DFT results

At the r2SCAN+rVV10 level, K$_{4}$TeI$_{2}$ (space group P$\bar{3}$m1, No. 164) shows a volume of 49.4 Å³/atom.
At the r2SCAN level, BeCo$_{2}$O$_{4}$ (space group P6$_{3}$mc, No. 186) shows a magnetic moment of 0.00 μB/atom.
At the r2SCAN level, zinc-blende AlP (space group F-43m) shows a magnetic moment of 0.00 μB/atom.
According to PBEsol, Cu$_{4}$Zn$_{2}$Sc$_{2}$S$_{7}$ (space group R3m, No. 160) has a volume of 17.2 Å³/atom.